Computed values

amorphous HfO2 with a surface OH density of 6.7 nm⁻², F atom (bonded to Mo, and to Hf of the surface) of intact adsorbed MoF6, 0.84 nm⁻² coverage by PBEsol ΔSCF on r2SCAN+rVV10 geometries (remark: its lab check passed, but had no case like this; one small patch, and a learned potential made the glass; partly dissociated, with a bond stretched by over 18%; a bond of the surface opens) -> F 1s XPS binding energy referred to the vacuum level of the surface before adsorption and calibrated to a single measured peak 689.05 eV
amorphous Al2O3 surface with F at an areal density of 7.2 atoms/nm², surface F atom (bonded to Al, and to Hf of the adsorbate; 0.5 Å below the adsorbate-free surface's top heavy atom; one of 2 alike) beside reacted HfCl4 (split into Cl3Hf (on F and O) and Cl (on Al)), 0.90 nm⁻² coverage by HSE06 ΔSCF on r2SCAN+rVV10 geometries (remark: its lab check passed, but had no case like this; one small patch, and a learned potential made the glass; the surface is metastable, as it has a lower form; other products may be lower) -> F 1s XPS binding energy referred to the vacuum level of the surface before adsorption and calibrated to a single measured peak 693.03 eV
Si(100)-(2×1):F with F–Si–Si–F dimers, surface F atom (bonded to Al of the adsorbate; 0.7 Å below the adsorbate-free surface's top heavy atom) beside reacted AlCl3 (split into AlCl2F (with F from the slab, on F) and Cl (on Si)), 0.85 nm⁻² coverage by PBEsol ΔSCF on r2SCAN+rVV10 geometries (remark: its lab check passed, but had no case like this; other products may be lower) -> F 1s XPS binding energy referred to the vacuum level of the surface before adsorption and calibrated to a single measured peak 690.98 eV
dried amorphous SiO2, with strained, exposed Si and 1.4 free OH per nm², F atom (in CF2; bonded to C; one of 2 alike) of reacted CF2 (inserted into a surface Si-O bond), coverage 0.69 per nm² by r2SCAN ΔSCF on r2SCAN+rVV10 geometries (remark: its lab check passed, but had no case like this; one small patch, and a learned potential made the glass; the surface is metastable, as it has a lower form; other products may be lower) -> F 1s XPS binding energy referred to the vacuum level of the surface before adsorption and calibrated to a single measured peak 692.81 eV